Calculated properties

DFT (PBE) predicts that MnCo2B (Pnma) has a density of 7.82 g/cm³, an energy above competing phases of 12 meV/atom, a cohesive energy of 5.29 eV/atom and a states at Fermi level of 0.76 per eV per atom.
DFT (PBE) gives beta-iron tetraphosphide a density of 4.08 g/cm³, an energy above competing phases of -46 meV/atom and a cohesive energy of 4.17 eV/atom. Measurements on FeP4 (monoclinic, P21/c) find a density of 4.13 g/cm³ (298 K, X-ray density).
DFT (PBE) gives K3V5Se10 (P1) a density of 4.23 g/cm³ and a cohesive energy of 3.97 eV/atom.
r2SCAN+rVV10 gives LaYbSb (I4/mmm) a density of 7.77 g/cm³, an energy above competing phases of -35 meV/atom, a cohesive energy of 4.19 eV/atom and a states at Fermi level of 0.61 per eV per atom.
HSE06 hybrid DFT gives barium thiosilicate (P21/m) a theoretical least direct gap of 4.16 eV.
r2SCAN+rVV10 gives Li4EuSb2 (R-3m) a density of 4.51 g/cm³, an energy above competing phases of 3 meV/atom, a cohesive energy of 2.96 eV/atom and a states at Fermi level of 0.13 per eV per atom.
r2SCAN meta-GGA gives Hf2SnO6 (P2/c) a volume of 11.4 Å³/atom.
r2SCAN meta-GGA gives MgFeBeH6 (R3) a volume of 6.9 Å³/atom.
r2SCAN meta-GGA gives KMnGa2As (P4/nmm) a largest atomic moment of 4.07 μB, a magnetisation of 0.00 T, a size of the spin polarisation at Fermi level of 0.0 % and a lead of parallel spins over the best other order of -297 meV per magnetic atom.
r2SCAN+U gives RaBaFe4O8 (P312) a density of 5.11 g/cm³ and an energy above competing phases of 5 meV/atom.
r2SCAN+rVV10 predicts that manganese bromide (P-31m) has a bipolar splitting of 0.34 eV.
HSE06 hybrid DFT gives B9O (C2/m) a theoretical band gap of 3.32 eV.
r2SCAN meta-GGA predicts that Y5RhSi3 (P63/mcm) has a formation energy of -0.72 eV/atom.
r2SCAN+U gives Na2CuFeO4 (C2/m) a formation energy of -1.49 eV/atom.
DFT (PBE) predicts that VCr2C2 (Cmcm) has a formation energy of -0.20 eV/atom.
r2SCAN meta-GGA predicts that LiSbS2 (C2/c) has an electronic permittivity by r2SCAN of 9.33.
PBE+U predicts that Ca2Ni3F12 (R-3) has a formation energy of -2.77 eV/atom.
r2SCAN+rVV10 predicts that PdPtSe2 (Pmna) has a bulk modulus of 107 GPa.
r2SCAN meta-GGA predicts that Li5CoN3 (C2/m) has a theoretical band gap of 0.57 eV.
HSE06 hybrid DFT predicts that TlLaTe2 (R3m) has a theoretical least direct gap of 2.44 eV.
DD-r2SCANH with spin-orbit coupling predicts that NbTeBr3 (P2/c) has a theoretical band gap of 1.90 eV.
HSE06 under pressure (with r2SCAN+rVV10's cells and pressures) gives LiAg3I4 (P-43m) a HSE06 gap's slope with the logarithm of the volume of -0.69 eV and a least direct HSE06 gap's slope with the logarithm of the volume of -0.69 eV.
r2SCAN meta-GGA gives ScIrAl (Pnma) a density of 8.58 g/cm³, an energy above competing phases of 21 meV/atom, a cohesive energy of 5.95 eV/atom and a states at Fermi level of 0.54 per eV per atom.
r2SCAN meta-GGA predicts that LiCoPdF6 (P-31c) has a density of 4.80 g/cm³, an energy above competing phases of 34 meV/atom and a cohesive energy of 3.88 eV/atom.
r2SCAN meta-GGA predicts that Ti4CrBeTe2 (I4/mcm) has a volume of 16.6 Å³/atom.
r2SCAN meta-GGA predicts that RbMgVO4 (P63) has a volume of 17.5 Å³/atom.
r2SCAN+rVV10 gives wurtzite-stannite copper zinc germanium sulfide (Pmn21) a density of 4.46 g/cm³, an energy above competing phases of 6 meV/atom and a cohesive energy of 3.85 eV/atom. Experimentally, it has a density of 4.34 g/cm³ (orthorhombic).
DFT (PBE) predicts that NaHf4S8 (F-43m) has a volume of 23.5 Å³/atom.
r2SCAN meta-GGA gives Y4RhSi (P4/mcc) a formation energy of -0.60 eV/atom.
r2SCAN+U gives NiMnCrO4 (Imma) (remark: the magnetic order is undecided) a magnetic moment of 0.71 μB/atom.
PBE+U gives BaNi2PtO6 (P312) (remark: the magnetic order is undecided) a largest atomic moment of 1.63 μB, a magnetisation of 0.16 T, a size of the spin polarisation at Fermi level of 100 % and a lead of parallel spins over the best other order of 2 meV per magnetic atom.
DFT (PBE) predicts that Ti2ZnB2 (Cmmm) has a volume of 11.3 Å³/atom.